gaseous SbCl3(PMe3), name: trichloro(trimethylphosphine)antimony
functional: ωB97M-V//ωB97X-D3(BJ)
Sb 5p share of the extra electron's orbital in the relaxed anion: 69 %
Cl 3p share of the extra electron's orbital in the relaxed anion: 25 %
share of the extra electron's orbital in the relaxed anion that lies outside the free atoms' occupied shells: 4 %
root-mean-square radius of the extra electron's orbital in the relaxed anion: 2.2 Å